First-principles data

- CuAu-ordered Ga<sub>0.5</sub>Al<sub>0.5</sub>N, under an applied pressure of 2.5 GPa: PBE0 calculated band gap 5.00 eV
- Ca<sub>2</sub>SrTi<sub>2</sub>O<sub>7</sub> in I4/mmm, tetragonal: r2SCAN meta-GGA (remark: without LO-TO splitting) top optical phonon 710 cm⁻¹
- Ir<sub>3</sub>PtSi<sub>4</sub> in P4/mmm, tetragonal: PET-OMAD-S (machine-learned potential) bulk modulus 241 GPa
- YMoGe in P4/nmm: DFT-LDA density of states within about 0.2 eV of the Fermi level 0.842 states/eV per atom, largest spin moment on one atom 0.000 μB